| compound | symmetry | system | method | result |
|---|---|---|---|---|
| Ac2Cu2O5(001) surface | No. 12 | 9.8 Å thin film | HISS | density of states within about 0.2 eV of the Fermi energy 0.136 states/eV per atom |
| WCoGe(10-10) surface | No. 189 | 15.6 Å thin film | r²SCAN | density of states within about 0.2 eV of the Fermi energy 0.433 states/eV per atom; electron spin polarization in an energy window around EF 10.16 %; largest on-site spin moment 1.716 μ_B |